Calculated properties

When AgAu4Ge [No. 38] is calculated with r2SCAN, the volume-normalised absorption cross-section of a small spherical particle in water over 400–700 nm is 19 μm²/μm³ and the volume-normalised absorption cross-section of a small spherical particle in water over 700–1350 nm is 2.7 μm²/μm³.
When Sr2Ir3ZnGa4 [No. 115] is calculated with r2SCAN, the volume-normalised absorption cross-section of a small spherical particle in water over 400–700 nm is 19 μm²/μm³ and the volume-normalised absorption cross-section of a small spherical particle in water over 700–1350 nm is 5.2 μm²/μm³.
We ran r2SCAN on Y2ZrIr4Ga3 [P-4m2] and found that its volume-normalised absorption cross-section of a small spherical particle in water over 400–700 nm is 13 μm²/μm³ and its volume-normalised absorption cross-section of a small spherical particle in water over 700–1350 nm is 5.4 μm²/μm³.
We ran r2SCAN+rVV10 on La3NSe2 [No. 15] and found that its volume-normalised absorption cross-section of a small spherical particle in water over 400–700 nm is 11 μm²/μm³ and its volume-normalised absorption cross-section of a small spherical particle in water over 700–1350 nm is 26 μm²/μm³.
We ran r2SCAN on CaZn10Ga2 [No. 69] and found that its volume-normalised absorption cross-section of a small spherical particle in water over 400–700 nm is 7.0 μm²/μm³ and its volume-normalised absorption cross-section of a small spherical particle in water over 700–1350 nm is 2.1 μm²/μm³.
We ran r2SCAN on BaMg3Pd2 [No. 63] and found that its volume-normalised absorption cross-section of a small spherical particle in water over 400–700 nm is 31 μm²/μm³ and its volume-normalised absorption cross-section of a small spherical particle in water over 700–1350 nm is 5.0 μm²/μm³.
We ran r2SCAN on Au3AlSn2 [No. 6] and found that its volume-normalised absorption cross-section of a small spherical particle in water over 400–700 nm is 9.6 μm²/μm³ and its volume-normalised absorption cross-section of a small spherical particle in water over 700–1350 nm is 2.1 μm²/μm³.
We ran r2SCAN on ScZrNi2 [No. 38] and found that its volume-normalised absorption cross-section of a small spherical particle in water over 400–700 nm is 15 μm²/μm³ and its volume-normalised absorption cross-section of a small spherical particle in water over 700–1350 nm is 5.4 μm²/μm³.
When La2MgAu3Sn4 [P-4m2] is calculated with r2SCAN, the volume-normalised absorption cross-section of a small spherical particle in water over 400–700 nm is 14 μm²/μm³ and the volume-normalised absorption cross-section of a small spherical particle in water over 700–1350 nm is 5.5 μm²/μm³.
We ran r2SCAN on Mg2RhGe2 [No. 12] and found that its volume-normalised absorption cross-section of a small spherical particle in water over 400–700 nm is 16 μm²/μm³ and its volume-normalised absorption cross-section of a small spherical particle in water over 700–1350 nm is 6.3 μm²/μm³.
We ran r2SCAN on HoSe2 [P4/nmm] and found that its volume-normalised absorption cross-section of a small spherical particle in water over 400–700 nm is 25 μm²/μm³ and its volume-normalised absorption cross-section of a small spherical particle in water over 700–1350 nm is 4.0 μm²/μm³.
When Pd8Pt2Sb [No. 12] is calculated with r2SCAN, the volume-normalised absorption cross-section of a small spherical particle in water over 400–700 nm is 16 μm²/μm³ and the volume-normalised absorption cross-section of a small spherical particle in water over 700–1350 nm is 3.2 μm²/μm³.
We ran r2SCAN on MgRhPt3 [No. 63] and found that its volume-normalised absorption cross-section of a small spherical particle in water over 400–700 nm is 11 μm²/μm³ and its volume-normalised absorption cross-section of a small spherical particle in water over 700–1350 nm is 3.1 μm²/μm³.
When MnPt3 [No. 139] is calculated with r2SCAN, the volume-normalised absorption cross-section of a small spherical particle in water over 400–700 nm is 11 μm²/μm³ and the volume-normalised absorption cross-section of a small spherical particle in water over 700–1350 nm is 3.6 μm²/μm³.
When BaNiIn2 [No. 63] is calculated with r2SCAN, the volume-normalised absorption cross-section of a small spherical particle in water over 400–700 nm is 21 μm²/μm³ and the volume-normalised absorption cross-section of a small spherical particle in water over 700–1350 nm is 7.8 μm²/μm³.
We ran r2SCAN on CuSnAs2 [I-42d] and found that its volume-normalised absorption cross-section of a small spherical particle in water over 400–700 nm is 15 μm²/μm³ and its volume-normalised absorption cross-section of a small spherical particle in water over 700–1350 nm is 13 μm²/μm³.